Formula & Symmetry & System & Functional & Result \\
\hline
Fe$_{3}$Pd & Fm$\bar{3}$m, #225 & - & DFT (PBEsol) & elastic constant C12 177.3 GPa; elastic constant C44 101.3 GPa \\
AuBiI$_{6}$K$_{2}$ & Fm$\bar{3}$m, #225 & - & DFT (PBEsol) & energy of formation -0.87 eV/atom \\
Hf$_{3}$S$_{4}$Se$_{2}$ & P$\bar{3}$m1, #164 & - & PBE+D3(BJ) & mean electron mass 0.53 m_e \\
Sb$_{2}$SrZr & R$\bar{3}$m, #166 & on the lattice of SrZrBi2 & DFT (PBEsol) & mean distance to the nearest neighbour 3.062 Å; mean distance from the Sb site to its 6 nearest neighbours 3.154 Å \\
CdGe$_{2}$MgO$_{6}$ & R3, #146 & - & DFT (PBE) & hole mass (harmonic mean over directions) 2.313 m_e \\
C$_{2}$SiSn & P3m1, #156 & -3% uniaxial strain along [0001], other dimensions held & HSE06@PBE & calculated band gap 1.55 eV \\
beta′-AgZn & Pm$\bar{3}$m, #221 & - & PBEsol+SOC & density of states within about 0.2 eV of the Fermi level 0.249 states/eV per atom; mean Fermi velocity 13.93 10⁵ m/s \\
AlScSi & P$\bar{6}$m2, #187 & - & DFT (PBEsol) & energy of formation -0.49 eV/atom \\